Calculated properties

intermetallic Y₂PdAg (space group P4/mmm, no. 123), neutral Y-site vacancy, 32-atom supercell
functional: r²SCAN
density of states within about 0.4 eV of the Fermi energy: 0.677 states/eV per atom

intermetallic WFePd₆ (space group P4/mmm, no. 123), Mn substitutional on Fe, 1-in-4 replacement
functional: PBEsol
density of states within about 0.4 eV of the Fermi energy: 0.823 states/eV per atom
degree of spin polarisation around EF: -39.00 %
M_tot per cell: 17.6 Bohr magnetons
highest spin moment of any atom: 4.150 Bohr magnetons

NbWS₂Se₂ (space group P3m1, no. 156), neutral Se-site vacancy (site 4 of 4), 48-atom supercell
functional: HSE06
density of states within about 0.4 eV of the Fermi energy: 0.213 states/eV per atom

BaAu₂GaSi (barium gold gallium silicide) (space group Cmme, no. 67), Pd substitutional on Au (4-fold site), 1-in-12 replacement
functional: r2SCAN+rVV10
density of states within about 0.4 eV of the Fermi energy: 0.478 states/eV per atom

Hf₂TaNb₃N₆ (hafnium tantalum niobium nitride) (space group P3m1, no. 156), Zr substitutional on Hf (site 1 of 2), 1-in-8 replacement
functional: r2SCAN+rVV10
density of states within about 0.4 eV of the Fermi energy: 0.251 states/eV per atom

K₂ScRuO₆ (potassium scandium ruthenium oxide) (space group Fm3̄m, no. 225)
functional: r2SCAN+SOC
density of states within about 0.4 eV of the Fermi energy: 0.392 states/eV per atom

YRhBC (space group P4/nmm), neutral Rh interstitial, 32-atom cell
functional: optB86b-vdW
density of states within about 0.4 eV of the Fermi energy: 0.435 states/eV per atom

CoAl6Ge2 (space group P31m), neutral Al-on-Ge antisite, 27-atom cell
functional: r²SCAN
density of states within about 0.4 eV of the Fermi energy: 0.236 states/eV per atom

ZrSnTe₄ (zirconium tin telluride), two-dimensional crystal
functional: r²SCAN
density of states within about 0.4 eV of the Fermi energy: 0.371 states/eV per atom

uranium nitride chloride (space group P4/nmm, no. 129)
functional: PBEsol+U+SOC
remark: doubtful
density of states within about 0.4 eV of the Fermi energy: 0.011 states/eV per atom

HfWRuC (space group P-6m2), neutral W interstitial, 32-atom cell
functional: TASK
density of states within about 0.4 eV of the Fermi energy: 0.483 states/eV per atom

SnGe6Si (space group R3m), Al substituting for Ge (site 1 of 6), 1 in 24
functional: r²SCAN
density of states within about 0.4 eV of the Fermi energy: 0.118 states/eV per atom